Computed values

r2SCAN+rVV10 predicts that VTe4I in P-1, #2 has an average Bader charge of V of 1.11 e, an average Bader charge of Te of -0.17 e and an average Bader charge of I of -0.44 e.